DFT results

crystal	symmetry	method	remark	net magnetization [μB/atom]	experimental value
cubic YNi4Cd	F-43m, no. 216	r²SCAN	the magnetic order is undecided	0.10	-
CsCl-type uranium arsenide	-	PBE	-	1.42	-
orthorhombic Li5CrI8	Cmmm, no. 65	r2SCAN+rVV10	the magnetic order is undecided	0.21	-
rhombohedral FeVO3	R-3, no. 148	r2SCAN+U+rVV10	-	0.60	FeVO3 (phase not stated): saturation moment per atom 0.03 μB (4.2 K, at 11 kG, weak net moment, vibrating coil magnetometer)
tetragonal ThI2Br2	P4bm, no. 100	r2SCAN+rVV10	-	0.00	-
Rb2PO3F	Pnma	r²SCAN	-	0.00	-
weissbergite (TlSbS2)	P-1	PBE	-	0.00	-
rhombohedral magnesium cyanamide	R-3m, no. 166	r2SCAN+rVV10	-	0.00	-